DFT results

1. Ru2Al3 in I4/mmm, Cr on Al's site, the lowest of the inequivalent sites, rich limits set by the pure elements or spontaneous vacancies, ignoring other compounds: RPBE on r²SCAN geometries (remark: not checked against measurements) heat of solution of bulk chromium at the Ru-rich limit 0.38 eV, heat of solution of bulk chromium at the Al-rich limit 1.50 eV